At the MACE-MPA-0 (machine-learned potential) level, the (001) face of CoGe₂Ir [P2₁] (9.6 Å film) shows a surface energy of 1.13 J m-2.